We ran HSE06 on C<sub>i</sub> in monoclinic hafnium(IV) oxide (charge +3, spin 1/2, about C1 symmetry, nucleus: Hf with 7 O at 2.01 to 2.33 Å, 4.52 Å from the atom with the most spin) (remark: this charge is never the stable one; the isotropic part lacks core polarization) and found that its ¹⁷⁷Hf HFC principal value A<sub>ii</sub> (lowest in magnitude) is 11.2 MHz, its intermediate-magnitude principal value of the ¹⁷⁷Hf hyperfine tensor is 11.3 MHz and its ¹⁷⁷Hf A-tensor eigenvalue of largest magnitude is 14.1 MHz.